Calculations on C on N's site in BN [F-43m] (charge 0, spin 1/2, about C3v symmetry, nucleus: B with 1 C at 1.56 Å and 3 N at 1.56 to 1.59 Å, 1.56 Å from the atom with the most spin, mean of 3 alike) with r²SCAN on HSE06 geometries (remark: in a test radical the isotropic part was over 25% off the all-electron value) yield an isotropic ¹¹B hyperfine coupling a of -11.3 MHz and an axial ¹¹B hyperfine coupling b (A∥ = a + 2b) of 2.39 MHz.